Simulation summary

Q: What does r2SCAN+rVV10, averaged at 300 K give for InSbSi2Te6 (R3)?
A: The mean hole effective mass mh* is 0.77 m0.